compound & symmetry & system & method & remark & highest-frequency Γ mode without LO–TO splitting [cm^-1] \\
\hline
CaAl2Si2 & P-3m1 & +3% biaxial strain in the (0001) plane & DFT (PBE) & without LO-TO splitting & 340 \\
TiPd2Ag & Fm-3m & - & DFT (PBEsol) & without LO-TO splitting & 199 \\
CsSn4As3 & P4/mmm & - & PET-MAD-S 1.6 (machine-learned potential) & doubtful: it relaxed to a cell whose proportions differ from the given one's by over 8%; without LO-TO splitting & 166 \\
Hg1 S3 Te3 Zn5 & P3m1 & - & PET-MAD-S 1.6 (machine-learned potential) & without LO-TO splitting & 321 \\
Cl6 Ni1 Ru1 & - & 2D sheet, ε_biax = +0.5% in plane & MACE-MPA-0 (machine-learned potential) & without LO-TO splitting & 304 \\
Be2 Ta1 & Fd3̄m & at a pressure of 12 GPa & r²SCAN+SOC & without LO-TO splitting & 710 \\
In1 N3 Y2 & Immm & - & DFT (PBEsol) & without LO-TO splitting & 511 \\
Ca2 O6 Ti1 Zr1 & P4/mmm & - & rigid-ion Morse (force field) & without LO-TO splitting & 1026 \\